Calculated properties

## CdAlSbSe [Cc, No. 9]
r²SCAN+rVV10 results
average volume per atom: 28.4 Å³ per atom